Computed values

According to DFT (r2SCAN), C at the Σ9 (221)[1-10] symmetric tilt grain boundary in bcc Mo (most stable site, one solute atom per 0.89 nm²) has a d_min(C-Mo) at the C solute of 2.08 Å, a Bader charge of the C solute of -1.54 e and a Voronoi cell volume of the C solute of 9.9 Å3.